Compound & Symmetry & Case & Method & Remark & Result \\
\hline
Mg3Ag2 & I4/mmm & (001) surface & DFT (r2SCAN) & - & adsorption energy E$_{ads}$ of H at the r2SCAN level -0.106 eV; DFT-r2SCAN CO adsorption energy -0.70 eV; difference in adsorption energy (H minus CO) at the r2SCAN level 0.60 eV \\
V$_{2}$FeB$_{2}$ (0 0 1) & P4/mbm & slab: large & DFT (r2SCAN) & - & adsorption energy E$_{ads}$ of H at the r2SCAN level -1.61 eV; adsorption energy E$_{ads}$ of S at the r2SCAN level -4.51 eV; E$_{ads}$(H) − E$_{ads}$(S) (r2SCAN) 2.90 eV \\
hexagonal Pd$_{2}$Ge (11$\bar{2}$1) & - & - & DFT (r2SCAN) & - & adsorption energy E$_{ads}$ of H at the r2SCAN level -0.52 eV; adsorption energy E$_{ads}$ of S at the r2SCAN level -1.077 eV; E$_{ads}$(H) − E$_{ads}$(S) (r2SCAN) 0.55 eV \\
wurtzite-stannite Cu$_{2}$MnGeSe$_{4}$ (0 1 0) & - & - & DFT (r2SCAN) & - & adsorption energy E$_{ads}$ of H at the r2SCAN level 1.01 eV; adsorption energy E$_{ads}$ of N at the r2SCAN level 2.40 eV; E$_{ads}$(H) − E$_{ads}$(N) (r2SCAN) -1.39 eV \\
Ba$_{3}$FeRu$_{2}$O$_{9}$ (10$\bar{1}$0) & P6$_{3}$/mmc & - & DFT (r2SCAN) & - & adsorption energy E$_{ads}$ of H at the r2SCAN level -0.874 eV \\
Ni$_{9}$O$_{10}$ (1 0 $\bar{3}$) & P$\bar{1}$ & - & DFT (r2SCAN) & - & adsorption energy E$_{ads}$ of H at the r2SCAN level -0.80 eV; adsorption energy E$_{ads}$ of S at the r2SCAN level 0.81 eV; E$_{ads}$(H) − E$_{ads}$(S) (r2SCAN) -1.61 eV \\
Ti$_{2}$MoC$_{3}$ (0 1 0) & Pnma & - & DFT (r2SCAN) & - & adsorption energy E$_{ads}$ of H at the r2SCAN level -0.04 eV; DFT-r2SCAN OH adsorption energy -0.318 eV; difference in adsorption energy (H minus OH) at the r2SCAN level 0.28 eV \\
NbW$_{8}$ & I4/mmm & - & DFT (r2SCAN) & - & adsorption energy E$_{ads}$ of H at the r2SCAN level -1.06 eV; E$_{ads}$(H) − E$_{ads}$(Cl) (r2SCAN) 1.34 eV \\
rock-salt YSe (1 0 0) & Fm$\bar{3}$m & - & DFT (r2SCAN) & - & adsorption energy E$_{ads}$ of H at the r2SCAN level -0.17 eV \\
TaMoB (0 0 1) & P4/mbm & slab: large & DFT (r2SCAN) & - & adsorption energy E$_{ads}$ of H at the r2SCAN level -0.99 eV; adsorption energy E$_{ads}$ of N at the r2SCAN level -3.09 eV; E$_{ads}$(H) − E$_{ads}$(N) (r2SCAN) 2.11 eV \\
LaCo5P3 & Cmcm & (113) surface & DFT (r2SCAN) & - & adsorption energy E$_{ads}$ of H at the r2SCAN level -0.70 eV; DFT-r2SCAN CH$_{3}$ adsorption energy -0.19 eV; difference in adsorption energy (H minus CH$_{3}$) at the r2SCAN level -0.51 eV \\
Ti$_{2}$Ga$_{3}$ (1 2 1) & P4/m & - & DFT (r2SCAN) & - & adsorption energy E$_{ads}$ of H at the r2SCAN level -0.75 eV; adsorption energy E$_{ads}$ of S at the r2SCAN level -2.51 eV; E$_{ads}$(H) − E$_{ads}$(S) (r2SCAN) 1.76 eV \\
Ta2GaC MAX phase & P63/mmc & - & DFT (r2SCAN) & −0.24 eV on another face & adsorption energy E$_{ads}$ of H at the r2SCAN level -1.20 eV \\
V$_{2}$Mn$_{3}$Ga (11$\bar{2}$0) & P$\bar{3}$m1 & slab: large & DFT (r2SCAN) & - & adsorption energy E$_{ads}$ of H at the r2SCAN level -0.914 eV; DFT-r2SCAN CO adsorption energy -1.95 eV; difference in adsorption energy (H minus CO) at the r2SCAN level 1.03 eV \\
HoMo$_{6}$Se$_{8}$ (11$\bar{2}$0) & R$\bar{3}$ & - & DFT (r2SCAN) & - & adsorption energy E$_{ads}$ of H at the r2SCAN level 0.24 eV; DFT-r2SCAN OH adsorption energy -1.033 eV; difference in adsorption energy (H minus OH) at the r2SCAN level 1.27 eV \\
CaMo$_{6}$S$_{8}$ (11$\bar{2}$0) & R$\bar{3}$ & - & DFT (r2SCAN) & - & adsorption energy E$_{ads}$ of H at the r2SCAN level 0.10 eV; DFT-r2SCAN CH$_{3}$ adsorption energy 1.07 eV; difference in adsorption energy (H minus CH$_{3}$) at the r2SCAN level -0.97 eV \\
SnGe2Si & I-42d & (102) surface, slab: large & DFT (r2SCAN) & - & adsorption energy E$_{ads}$ of H at the r2SCAN level -0.45 eV \\
Pd$_{6}$Ag$_{3}$Sb & C2/m & slab: large & DFT (r2SCAN) & - & adsorption energy E$_{ads}$ of H at the r2SCAN level -0.55 eV; adsorption energy E$_{ads}$ of S at the r2SCAN level -1.235 eV; E$_{ads}$(H) − E$_{ads}$(S) (r2SCAN) 0.68 eV \\
Fe$_{7}$Ga$_{3}$ (5 1 0) & C2/m & - & DFT (r2SCAN) & - & adsorption energy E$_{ads}$ of H at the r2SCAN level -0.89 eV; DFT-r2SCAN CH$_{3}$ adsorption energy 0.10 eV; difference in adsorption energy (H minus CH$_{3}$) at the r2SCAN level -1.00 eV \\
Cu$_{4}$AuZn & C2/m & slab: large & DFT (r2SCAN) & −0.46 eV on another face & adsorption energy E$_{ads}$ of H at the r2SCAN level -0.20 eV \\
Fe$_{4}$Co (1 1 0) & I4/mmm & - & DFT (r2SCAN) & - & adsorption energy E$_{ads}$ of H at the r2SCAN level -0.75 eV; adsorption energy E$_{ads}$ of S at the r2SCAN level -2.68 eV; E$_{ads}$(H) − E$_{ads}$(S) (r2SCAN) 1.93 eV \\
Th3IrTe2 & C2/m & - & DFT (r2SCAN) & - & adsorption energy E$_{ads}$ of H at the r2SCAN level -0.70 eV; DFT-r2SCAN OH adsorption energy -2.19 eV; difference in adsorption energy (H minus OH) at the r2SCAN level 1.48 eV \\
ThHf$_{5}$N$_{6}$ & C2/m & slab: large & DFT (r2SCAN) & - & adsorption energy E$_{ads}$ of H at the r2SCAN level -0.92 eV \\
GdCo$_{2}$Ni$_{2}$B (0 0 1) & Cmmm & slab: large & DFT (r2SCAN) & - & adsorption energy E$_{ads}$ of H at the r2SCAN level -0.93 eV; adsorption energy E$_{ads}$ of N at the r2SCAN level -1.57 eV; E$_{ads}$(H) − E$_{ads}$(N) (r2SCAN) 0.64 eV \\